With HSE06 ΔSCF on r2SCAN geometries, we obtain for a phosphorus atom occupying a silicon lattice site paired with the silicon vacancy in zirconium orthosilicate (ZrSiO$_{4}$) (space group #141) (charge -3, atom: P with 4 O at 1.53 to 1.55 Å, part of the defect) (remark: such values missed their lab check, which had only other elements) a P 2p XPS chemical shift vs. P on the Si site (q = +1) of -1.05 eV.

Calculations on a tantalum atom occupying an indium lattice site in indium(III) phosphide (InP) (charge +2, atom: P with 1 Ta at 2.40 Å and 3 In at 2.65 Å, 2.4 Å from the defect) with r2SCAN ΔSCF (remark: such values missed their lab check, which had only other elements; one k-point can split like atoms by about 0.3 eV) yield a P 2p binding energy shift with respect to the pristine bulk of 0.67 eV, an initial-state term of ΔE$_{B}$(P 2p) (defective minus perfect crystal) of 0.63 eV and a ΔE$_{B}$(P 2p) due to final-state effects (vs. the pristine host) of 0.04 eV.

With r2SCAN ΔSCF, we obtain for a niobium atom occupying a gallium lattice site in gallium(III) phosphide (GaP) (charge +2, atom: P with 1 Nb at 2.39 Å and 3 Ga at 2.43 Å, 2.4 Å from the defect) (remark: such values missed their lab check, which had only other elements; one k-point can split like atoms by about 0.3 eV) a P 2p binding energy shift with respect to the pristine bulk of 0.61 eV, an initial-state term of ΔE$_{B}$(P 2p) (defective minus perfect crystal) of 0.70 eV and a ΔE$_{B}$(P 2p) due to final-state effects (vs. the pristine host) of -0.09 eV.